{"formula": "MgZnRh4O8", "sg": "F-43m", "xc": "DFT-r2SCAN", "remark": "doubtful: it includes the strain energy of another functional's geometry", "mixing energy relative to ZnRh2O4 and MgRh2O4 in the Fd-3m structure [meV per atom]": -1.270}